Relaxed structures from a DFT study of Si on Hf's site next to Zr on Hf's site in HfO2 (Pca21)

They can include metastable forms, forms that only their symmetry keeps from distorting, and reference structures, such as a clean host or a free molecule. Many lattices were held, and may come from another functional. Learned potentials proposed many of the starting structures, and made any amorphous part.

A supercell with the defect (30 Hf, 64 O, 1 Si and 1 Zr atoms, charge -1, net moment 1 μB), relaxed in r2SCAN:
96
Lattice="10.4922 0 0 0 5.0301 10.1176 5.2461 -10.0602 0" pbc="T T T"
Hf 5.41 -8.881 -0.001
Hf 8.039 -6.201 0.022
Hf 13.309 -6.213 0.01
Hf 5.41 -3.842 0.033
O 6.64 -0.172 1.202
O 4.026 0.205 1.228
O 6.658 -5.22 1.284
O 11.895 -5.228 1.264
O 4.032 -4.859 1.28
O 9.28 -4.833 1.262
O 1.396 -0.216 1.26
O 9.258 0.189 1.265
O 5.932 -7.904 1.818
O 11.189 -7.907 1.845
O 5.949 -2.866 1.849
O 11.187 -2.875 1.827
O 3.347 -2.2 1.762
O 8.565 -2.173 1.802
O 8.577 -7.185 1.864
O 13.799 -7.206 1.852
Hf 5.07 -6.217 2.536
Hf 10.34 -6.188 2.51
Hf 12.953 -3.841 2.529
Hf 10.315 -1.168 2.533
Hf 2.456 1.141 2.523
Hf 7.67 1.102 2.533
Hf 7.695 -3.854 2.555
Hf 5.079 -1.126 2.587
O 6.655 -0.389 3.669
O 3.716 0.049 3.676
O 6.463 -5.247 3.805
O 11.733 -5.234 3.789
O 9.103 -4.878 3.788
O 3.855 -4.817 3.799
O 1.179 -0.181 3.792
O 9.121 0.24 3.805
O 12.417 -2.859 4.339
O 9.779 -2.167 4.333
O 15.021 -7.186 4.361
O 7.216 -2.942 4.418
O 4.568 -2.176 4.365
O 7.108 2.148 4.424
O 1.949 2.156 4.359
O 9.883 -7.155 4.464
Hf 10.673 -3.845 5.044
Hf 8.026 -6.204 5.082
Hf 13.323 -6.153 5.069
Hf 5.432 -3.85 5.072
Hf 2.819 -1.13 5.068
Hf 8.01 -1.144 5.052
Hf 10.664 1.162 5.054
Si 5.617 1.738 5.157
O 6.646 -5.235 6.333
O 11.898 -5.208 6.31
O 14.523 -4.851 6.325
O 9.265 -4.808 6.314
O 11.849 -0.213 6.315
O 9.279 0.186 6.317
O 6.685 -0.237 6.381
O 3.923 0.189 6.362
O 5.927 2.229 6.745
O 5.936 -2.868 6.901
O 11.19 -2.875 6.88
O 3.343 -2.194 6.875
O 8.584 -2.167 6.917
O 0.7 2.158 6.879
O 3.301 2.906 6.915
O 8.563 2.868 6.872
Hf 5.066 -1.1 7.536
Hf 15.575 -6.215 7.596
Hf 10.29 -6.144 7.588
Hf 7.679 -3.835 7.586
Hf 12.95 -3.848 7.59
Hf 10.322 -1.177 7.587
Hf 2.469 1.145 7.563
Zr 7.71 1.131 7.578
O 11.705 -5.216 8.83
O 9.091 -4.818 8.837
O 11.73 -0.2 8.848
O 6.46 -5.221 8.856
O 14.331 -4.843 8.853
O 6.45 -0.185 8.887
O 3.854 0.212 8.882
O 9.095 0.187 8.857
O 7.182 -2.876 9.438
O 12.421 -2.866 9.408
O 4.548 -2.161 9.41
O 9.805 -2.142 9.443
O 1.923 2.162 9.419
O 7.14 2.179 9.383
O 4.556 2.875 9.374
O 9.787 2.855 9.402
Hf 10.663 -3.857 10.112
Hf 10.683 1.168 10.112
Hf 2.805 3.853 10.113
Hf 8.034 3.852 10.107

A supercell with the defect (30 Hf, 64 O, 1 Si and 1 Zr atoms, charge -1, net moment 1 μB), relaxed in HSE06:
96
Lattice="10.4922 0 0 0 5.0301 10.1176 5.2461 -10.0602 0" pbc="T T T"
Hf 5.41 -8.877 0.005
Hf 10.662 -8.884 0.004
Hf 8.04 -6.205 0.029
Hf 13.311 -6.218 0.018
Hf 10.684 -3.859 0
Hf 5.41 -3.84 0.038
Hf 2.804 -1.183 0.003
O 6.656 -0.158 1.201
O 4.04 0.192 1.233
O 6.672 -5.208 1.287
O 11.908 -5.218 1.268
O 4.046 -4.869 1.284
O 9.295 -4.845 1.263
O 1.408 -0.205 1.263
O 9.271 0.177 1.269
O 5.941 -7.892 1.805
O 11.199 -7.897 1.835
O 13.81 -7.217 1.838
O 5.958 -2.856 1.836
O 11.195 -2.865 1.814
O 3.353 -2.212 1.752
O 8.572 -2.183 1.792
O 8.588 -7.196 1.853
Hf 5.071 -6.22 2.544
Hf 10.342 -6.188 2.515
Hf 12.952 -3.838 2.537
Hf 10.317 -1.173 2.54
Hf 2.455 1.142 2.53
Hf 7.674 1.102 2.535
Hf 7.694 -3.849 2.563
Hf 5.079 -1.132 2.597
O 6.65 -0.38 3.669
O 3.701 0.031 3.674
O 6.451 -5.237 3.809
O 11.721 -5.221 3.793
O 9.089 -4.887 3.789
O 3.842 -4.826 3.803
O 1.166 -0.168 3.793
O 9.112 0.231 3.809
O 7.189 -7.894 4.348
O 15.014 -7.194 4.35
O 12.406 -2.848 4.327
O 9.769 -2.176 4.322
O 7.204 -2.932 4.406
O 4.56 -2.187 4.354
O 7.104 2.162 4.412
O 9.88 -7.157 4.453
Hf 8.025 -6.207 5.09
Hf 13.325 -6.153 5.081
Hf 5.432 -3.847 5.08
Hf 10.672 -3.84 5.053
Hf 2.817 -1.135 5.078
Hf 8.004 -1.143 5.055
Hf 10.66 1.165 5.06
Si 5.623 1.752 5.15
O 6.66 -5.224 6.336
O 11.912 -5.194 6.314
O 14.538 -4.866 6.329
O 9.277 -4.82 6.317
O 11.853 -0.205 6.316
O 9.282 0.18 6.321
O 6.697 -0.232 6.393
O 3.919 0.17 6.376
O 5.937 2.243 6.732
O 5.944 -2.86 6.89
O 11.198 -2.863 6.869
O 3.354 -2.213 6.861
O 8.592 -2.179 6.902
O 0.708 2.168 6.867
O 3.308 2.894 6.903
O 8.571 2.855 6.864
Hf 5.066 -1.104 7.543
Hf 15.576 -6.222 7.604
Hf 10.287 -6.148 7.597
Hf 7.679 -3.831 7.593
Hf 12.949 -3.844 7.6
Hf 10.317 -1.18 7.591
Hf 2.469 1.144 7.567
Zr 7.71 1.131 7.585
O 11.689 -5.204 8.832
O 9.076 -4.832 8.84
O 11.717 -0.19 8.85
O 6.445 -5.211 8.859
O 14.317 -4.856 8.857
O 6.438 -0.172 8.889
O 3.842 0.201 8.889
O 9.08 0.176 8.859
O 7.173 -2.865 9.427
O 12.412 -2.855 9.398
O 4.54 -2.172 9.398
O 9.795 -2.154 9.429
O 1.913 2.172 9.407
O 7.131 2.189 9.367
O 9.779 2.843 9.392
O 4.547 2.863 9.365
Hf 8.033 3.845 10.113

A supercell with the defect (30 Hf, 64 O, 1 Si and 1 Zr atoms, charge -1, net moment 1 μB), relaxed in PBEsol:
96
Lattice="10.4922 0 0 0 5.0301 10.1176 5.2461 -10.0602 0" pbc="T T T"
Hf 8.043 -6.199 0.02
Hf 13.312 -6.212 0.008
Hf 5.415 -3.842 0.029
O 6.639 -0.175 1.21
O 4.026 0.206 1.233
O 6.658 -5.222 1.287
O 11.895 -5.23 1.271
O 4.032 -4.856 1.281
O 9.281 -4.834 1.271
O 1.395 -0.217 1.265
O 9.257 0.19 1.27
O 5.932 -7.906 1.817
O 11.191 -7.909 1.84
O 13.801 -7.206 1.848
O 5.95 -2.869 1.847
O 11.188 -2.877 1.826
O 3.347 -2.197 1.762
O 8.567 -2.172 1.801
O 8.578 -7.186 1.86
Hf 5.068 -6.216 2.534
Hf 10.34 -6.195 2.517
Hf 12.953 -3.843 2.527
Hf 10.315 -1.168 2.531
Hf 2.456 1.139 2.52
Hf 7.668 1.103 2.537
Hf 7.696 -3.856 2.554
Hf 5.078 -1.126 2.582
O 6.646 -0.38 3.682
O 3.725 0.057 3.683
O 6.464 -5.248 3.809
O 11.734 -5.236 3.797
O 9.104 -4.881 3.796
O 3.854 -4.82 3.803
O 1.184 -0.186 3.798
O 9.123 0.237 3.81
O 12.417 -2.861 4.338
O 9.778 -2.168 4.332
O 15.02 -7.187 4.358
O 7.215 -2.939 4.413
O 4.565 -2.176 4.361
O 7.109 2.137 4.425
O 1.947 2.155 4.356
O 9.881 -7.168 4.469
Hf 10.675 -3.847 5.043
Hf 8.031 -6.207 5.083
Hf 13.317 -6.161 5.068
Hf 5.433 -3.852 5.067
Hf 2.819 -1.13 5.063
Hf 8.014 -1.141 5.051
Hf 10.667 1.164 5.053
Si 5.605 1.685 5.174
O 6.645 -5.233 6.337
O 11.897 -5.207 6.317
O 9.263 -4.802 6.32
O 14.521 -4.847 6.329
O 11.855 -0.211 6.321
O 3.941 0.208 6.35
O 9.279 0.191 6.324
O 6.675 -0.209 6.367
O 5.936 2.229 6.764
O 5.939 -2.861 6.894
O 11.191 -2.873 6.877
O 3.345 -2.183 6.874
O 8.58 -2.158 6.916
O 0.704 2.16 6.876
O 3.304 2.909 6.916
O 8.566 2.869 6.874
Hf 5.067 -1.096 7.534
Hf 15.574 -6.212 7.594
Hf 10.292 -6.141 7.586
Hf 7.678 -3.835 7.585
Hf 12.951 -3.845 7.587
Hf 10.321 -1.174 7.587
Hf 2.469 1.148 7.563
Zr 7.711 1.136 7.58
O 11.71 -5.217 8.836
O 9.093 -4.815 8.843
O 6.462 -5.221 8.86
O 14.334 -4.839 8.857
O 6.456 -0.187 8.885
O 11.733 -0.2 8.854
O 3.858 0.214 8.88
O 9.098 0.192 8.864
O 7.183 -2.876 9.437
O 12.422 -2.866 9.405
O 4.55 -2.157 9.405
O 9.806 -2.14 9.439
O 1.924 2.16 9.417
O 7.145 2.175 9.385
O 4.559 2.878 9.375
O 9.79 2.859 9.403
Hf 10.666 -3.857 10.11
Hf 5.412 -3.85 10.116
Hf 10.684 1.167 10.113
Hf 2.808 3.854 10.11
Hf 8.038 3.854 10.107

A supercell with the defect (30 Hf, 64 O, 1 Si and 1 Zr atoms, charge -1, net moment 1 μB), relaxed in RPBE:
96
Lattice="10.4922 0 0 0 5.0301 10.1176 5.2461 -10.0602 0" pbc="T T T"
Hf 8.043 -6.195 0.009
Hf 13.311 -6.208 0
Hf 5.419 -3.843 0.021
O 6.621 -0.192 1.204
O 4.009 0.222 1.222
O 6.643 -5.236 1.274
O 11.881 -5.245 1.263
O 4.018 -4.841 1.269
O 9.267 -4.821 1.264
O 1.381 -0.231 1.255
O 9.24 0.207 1.261
O 5.917 -7.924 1.841
O 3.335 -2.178 1.783
O 8.554 -2.159 1.817
O 11.173 -7.928 1.858
O 8.56 -7.168 1.882
O 13.78 -7.188 1.875
O 5.937 -2.886 1.867
O 11.173 -2.893 1.85
Hf 5.067 -6.214 2.526
Hf 10.339 -6.2 2.514
Hf 7.698 -3.86 2.547
Hf 12.954 -3.844 2.521
Hf 10.313 -1.164 2.523
Hf 2.461 1.138 2.515
Hf 7.662 1.104 2.538
Hf 5.08 -1.12 2.573
O 6.655 -0.395 3.676
O 3.757 0.089 3.686
O 6.48 -5.264 3.797
O 11.747 -5.254 3.788
O 9.122 -4.873 3.789
O 3.868 -4.81 3.792
O 1.204 -0.202 3.79
O 9.137 0.25 3.8
O 15.033 -7.174 4.38
O 7.236 -2.958 4.436
O 12.438 -2.875 4.361
O 4.582 -2.158 4.381
O 9.794 -2.151 4.352
O 1.96 2.138 4.379
O 9.887 -7.177 4.494
O 7.111 2.111 4.457
Hf 10.677 -3.847 5.035
Hf 8.015 -1.142 5.047
Hf 10.672 1.162 5.047
Hf 8.034 -6.209 5.075
Hf 13.309 -6.167 5.057
Hf 5.433 -3.856 5.057
Hf 2.828 -1.118 5.051
Si 5.592 1.653 5.191
O 6.629 -5.247 6.325
O 11.883 -5.222 6.308
O 9.25 -4.786 6.311
O 14.505 -4.829 6.318
O 6.656 -0.203 6.339
O 11.853 -0.222 6.313
O 3.955 0.246 6.32
O 9.27 0.205 6.316
O 5.913 2.201 6.786
O 5.923 -2.872 6.911
O 11.176 -2.888 6.899
O 3.327 -2.148 6.899
O 8.562 -2.134 6.944
O 0.686 2.143 6.9
O 3.285 2.932 6.943
O 8.546 2.888 6.898
Hf 5.071 -1.088 7.521
Hf 15.574 -6.207 7.587
Hf 10.297 -6.138 7.576
Hf 7.678 -3.837 7.576
Hf 12.955 -3.842 7.577
Hf 10.326 -1.168 7.583
Zr 7.712 1.138 7.567
Hf 2.472 1.152 7.556
O 6.479 -5.233 8.849
O 11.73 -5.229 8.825
O 9.111 -4.797 8.832
O 14.35 -4.821 8.846
O 11.75 -0.212 8.846
O 6.475 -0.2 8.867
O 3.875 0.228 8.863
O 9.113 0.212 8.854
O 12.44 -2.882 9.425
O 4.569 -2.137 9.428
O 1.942 2.143 9.44
O 7.163 2.159 9.401
O 4.577 2.895 9.394
O 9.809 2.88 9.425
O 7.2 -2.892 9.458
O 9.825 -2.119 9.462
Hf 10.667 -3.858 10.101
Hf 5.412 -3.85 10.111
Hf 10.683 1.166 10.109
Hf 2.808 3.858 10.102
Hf 8.039 3.859 10.099
